Calculated properties

Formula, Symmetry, Case, Method, Remark, Result
Sc₆SiGeC₂, "Fm-3m, cubic", +1.6% biaxial strain in the (001) plane, HSE06, -, lowest ω_opt(Γ) (< 0 if imaginary) 80.56 cm^-1
Be₂Sn₂P₃Bi, "C2, monoclinic", -, PBEsol, without LO-TO splitting, highest optical phonon frequency at Γ 576 cm^-1
Mo2AlC MAX phase, P63/mmc, -, r2SCAN, -, cell volume per atom 13.2 Å3/atom
Bi₂O₂BrI, "P4mm, tetragonal", -, PBEsol+D3(BJ), doubtful: it relaxed to a cell whose proportions differ from the given one's by over 8%, cell volume per atom 21.2 Å3/atom
rutile SnO2, P42/mnm, "-3.6% biaxial strain in the (100) plane, other dimensions held", PBEsol, -, total energy per atom referenced to zero strain 47.62 meV/atom; ⟨σ∥⟩ (tension positive) -17.11 GPa
CaAgSeBr, R-3m, on the lattice of CaAgSeI, DD-PBE0, -, calculated Eg (direct) 3.191 eV
LaYPdGa, "Amm2, orthorhombic", -, BEEF-vdW, -, ΔHf -0.68 eV/atom
MgCuP, P4/nmm, -, PET-OMAD-S (machine-learned potential), -, cell volume per atom 14.8 Å3/atom
Pd₉Al₂Sn, "P-3m1, trigonal", -, HSE06, -, cell volume per atom 15.0 Å3/atom
InAl3Sb4, P-43m, -, r²SCAN+D3(BJ), -, cell volume per atom 30.4 Å3/atom
Pt₂NiIn, "P4/mmm, tetragonal", -, PBEsol, -, lowest ω_opt(Γ) (< 0 if imaginary) 95.38 cm^-1
MgZrIrAl, F-43m, -, evGW0@r²SCAN, -, calculated Eg (direct) 1.645 eV